First-principles data

Calculations on FeRu3 in No. 12 with PBEsol (remark: not the ground state) yield a lowest optical phonon frequency at Γ (imaginary shown as negative) of 117.1 1/cm.